1. Sc5Sb4S [I4/m]: r2SCAN, from the optical spectrum intraband plasma energy ħω_p 3.11 eV
2. ZrMoAl [Amm2]: r2SCAN, from the optical spectrum intraband plasma energy ħω_p 2.35 eV
3. Bi2InS4 [R-3m]: r2SCAN+rVV10, from the optical spectrum intraband plasma energy ħω_p 2.33 eV
4. UNiZn [P-62m]: r2SCAN, from the optical spectrum intraband plasma energy ħω_p 1.82 eV
5. dihafnium silicide [I4/mcm]: r2SCAN, from the optical spectrum intraband plasma energy ħω_p 3.63 eV
6. Sc2MgGa2 [P4/mbm]: r2SCAN, from the optical spectrum intraband plasma energy ħω_p 3.42 eV
7. Ti3GaC4 [Pm-3m], wavelength: 532, thickness: 10: PBEsol, from the optical spectrum intraband plasma energy ħω_p 4.96 eV
8. YCo2Ge2 [I4/mmm]: r2SCAN+rVV10, from the optical spectrum intraband plasma energy ħω_p 3.58 eV
9. MnP-type tungsten monophosphide: r2SCAN, from the optical spectrum intraband plasma energy ħω_p 3.65 eV
10. Nd2Ni2In [P4/mbm]: r2SCAN+rVV10, from the optical spectrum intraband plasma energy ħω_p 3.66 eV
11. Zr3Zn2O [P4_132]: r2SCAN, from the optical spectrum intraband plasma energy ħω_p 2.36 eV
12. W2AlSi3 [P4mm], wavelength: 555, thickness: 200: PBEsol, from the optical spectrum intraband plasma energy ħω_p 3.48 eV